Simulation summary

CoCs2O3 (space group C2/m) | r2SCAN+U | mass density: 4.27 g/cc | signed distance to the hull of all other phases (positive above): 89 meV per atom
BaPd3Pb5 (space group P6/mmm) | DFT-r2SCAN | mass density: 10.11 g/cc | signed distance to the hull of all other phases (positive above): 71 meV per atom | total density of states (TDOS) at EF: 0.57 per eV per atom